{"compound": "HgLi2S2", "space_group": "P-4m2, #115", "method": "r²SCAN+rVV10", "magnetic moment per atom [μB/atom]": 0.00}
{"compound": "AuNaSb2I8", "space_group": "C2/m, #12", "method": "DFT (r2SCAN)", "volumetric mass density [g/cc]": 4.93, "E_compound − E_competing phases [meV per atom]": 23, "cohesive energy Ec [eV per atom]": 2.13}
{"compound": "PdCa3Sr", "space_group": "Aem2, #39", "method": "r²SCAN, for the best-conducting or the mean polarisation", "lowest plasmon energy (best-conducting or mean polarization) [eV]": 8.74}
{"compound": "PdMgCa", "space_group": "P-62m, #189", "method": "DFT (r2SCAN)", "room-temperature resistivity [μΩ·cm]": 9.5}